First-principles data

| formula | symmetry | theory | result |
|---|---|---|---|
| Y2PdCuAl4 | Amm2 | DFT-r2SCAN | formation energy -0.68 eV/atom |
| Ba5InTe6 | C2/m | r²SCAN+rVV10 | band centre from the valence band top (filled shells, Te 5s) -10.07 eV; electrons per atom (filled shells, Te 5p) 5.2; band centre from the valence band top (filled shells, Te 5p) -1.67 eV |
| La2 Mg1 Sb4 | P-4m2, #115 | r²SCAN+rVV10 | electrons per atom (filled shells, La 5d) 2.1; band centre from the Fermi level (filled shells, La 5d) -2.13 eV; electrons per atom (filled shells, La 4f) 0.2; band centre from the Fermi level (filled shells, La 4f) -1.07 eV; electrons per atom (filled shells, Sb 5s) 1.6; band centre from the Fermi level (filled shells, Sb 5s) -8.68 eV |
| Ca2 Cl8 Pb1 Sr1 | P2/m, #10 | r²SCAN+rVV10 | hole mass (at 10° from [10−1]) 0.75 m_e; hole mass (along b) 1.9 m_e; hole mass (at 12° from [101]) 4.0 m_e |